Computed values

Q: What does transition-state theory on rev-vdW-DF2//r2SCAN+rVV10 give for the reaction MoO2Br* + H2 → MoHOBr(OH)* on surface-methylated a-SiO₂ mimicking SiOCH (per nm²: 2.8 Si-CH₃, 1.4 OH) with O-MoO₂Br* grafted by reaction of MoO₂Br₂ at O-H* (byproduct HBr) (1.45 nm² periodic slab, gas held at 10 Pa) (remark: not checked against measurements; one patch of a glass that a learned potential made; the slab may have a lower form; with estimated vibrations)?
A: The log10 of the forward rate constant from the adsorbed state (s⁻¹) at 250 °C is -5.3.